Compound, System, Method, Absorptance of the freestanding film at 193 nm [%]
Rb2AuCuTe2, "(100)-oriented film, about 8 Å thick, orientation given in the ordered crystal's axes, with potassium in place of the outermost rubidium", hybrid DFT (HSE06), 11.83